[r2SCAN+rVV10] a single Cu adatom on Ta(110) with Mn in a quarter of its top layer (remark: not checked against measurements; the clean slab's structure differs between functionals; the added element's arrangement is assumed): hopping diffusion barrier E_hop along the lowest-barrier direction = 0.536 eV, activation barrier for atomic exchange between the adatom and the surface layer = 1.338 eV
[r²SCAN] amorphous Ga-Zn-O with Ga:Zn = 2:1, Ga atom (bonded to 4 O; 3.71 Å from the defect) at interstitial H (charge -1; as a hydroxyl; nearest metals Ga at 2.4 Å, Ga at 2.6 Å, Ga at 2.9 Å, Zn at 3.0 Å and Ga at 3.1 Å) (remark: such values missed their lab check; a learned potential made the glass; metals trap two of the electrons): ⁷¹Ga quadrupole coupling constant (C_Q) = 20.3 MHz, EFG asymmetry parameter η = 0.62
[optB88-vdW//rev-vdW-DF2] CH2CHCH2 on Si-terminated PtSi(011) (cell axes b < a < c) pre-covered with 12.7 Pt/nm², supercell area of 1.58 nm² (remark: the same calculation in rev-vdW-DF2 missed its lab check on clean surfaces; the surface itself rearranges; the layer rearranges into a lower form than its reference; the layer has a lower arrangement that the search missed; the layer is metastable): formation energy (reference species: CH4(g), H2(g)) = 1.95 eV
[optB88-vdW on rev-vdW-DF2 geometries] bare (111)-oriented palladium surface, ordered monolayer of the phosphonic acid C6H7O3P (R-PO(OH)2 → RPO3H* + ½ H2, R = phenyl), 2-molecule cell, 3.81 molecules/nm² (remark: not checked against measurements; r2SCAN+rVV10's magnetism here may be an artefact; noisy by about 0.05 eV): Φ_bare = 5.60 eV